DFT results

Q: What does HSE06 give for YTlSnI$_{6}$ (P312) (on the lattice of YTlGeI6)?
A: The calculated electronic band gap is 3.17 eV.

Experimentally, LiN3 (C2/m) has a formation enthalpy of 10.8 kJ/mol (298 K).
Q: What does PBEsol+D3(BJ) give for lithium azide (LiN$_{3}$) (R$\bar{3}$m)?
A: The enthalpy of formation is -0.28 eV atom⁻¹.

Task: estimate the r2SCAN result for YRuIrGa2 (I-4m2).
Answer: enthalpy of formation -0.65 eV atom⁻¹

Task: estimate the LDA result for LiLu$_{2}$AuO$_{2}$Te$_{2}$ (P$\bar{4}$m2).
Answer: reciprocal of the direction-averaged inverse hole effective mass 0.396 m0

Q: What does HSE06 give for HfTi5C3 (P31m)?
A: The atomic volume is 13.7 Å³ per atom.

Q: What does vdW-DF-cx give for calcium tungstate (CaWO$_{4}$) (P2/c) (-0.8% biaxial strain in the (100) plane)?
A: The calculated minimum vertical band gap is 3.402 eV.

Task: estimate the PBEsol result for Ca$_{3}$La$_{2}$ (R$\bar{3}$m) (at 2 GPa).
Answer: atomic volume 35.0 Å³ per atom

When Pt3Fe (disordered fcc, Fm-3m) is measured, the saturation moment per atom is 1 μB (disordered by cold working, low temperature).
Task: estimate the LDA result for isoferroplatinum (Pt$_{3}$Fe).
Answer: magnetic moment per atom 1.02 μB per atom

Q: What does PBEsol give for V$_{3}$Fe$_{5}$ (R32) (on the lattice of Mn3Fe5) (remark: without LO-TO splitting)?
A: The highest-frequency Γ mode without LO–TO splitting is 357 cm⁻¹.

Q: What does PBEsol give for VCrPt$_{4}$ (Pmmm) (+1.5% uniaxial strain along [010])?
A: The DOS near E$_{F}$ (about ±0.2 eV) is 0.761 states/eV per atom, the spin polarization P close to the Fermi level is 10.83 %, the maximum site-projected spin moment is 0.858 μ_B, the energy difference ΔE with respect to the unstrained lattice is 2.310 meV/atom and the applied uniaxial stress (σ > 0 for tension) is 3.638 GPa.

Q: What does rVV10 give for WZrMo2S8 (P-6m2)?
A: The DOS near E$_{F}$ (about ±0.4 eV) is 0.151 states/eV per atom, the shear modulus (VRH average) is 26.61 GPa, the Hill-averaged Young's modulus is 68.54 GPa, the C$_{11}$ is 174.9 GPa, the C$_{12}$ is 65.03 GPa and the C$_{13}$ is 11.61 GPa.

Task: estimate the PBEsol result for SrZnCdF$_{6}$ (P312) (+2% biaxial strain in the (0001) plane, other dimensions held).
Answer: lowest zone-center optical phonon frequency (negative if imaginary) 74.56 cm⁻¹, mean electronic dielectric constant ε$_{∞}$ 2.329, zero-frequency electronic refractive index (directional average) 1.526 and double refraction (n$_{e}$ − n$_{o}$) -0.053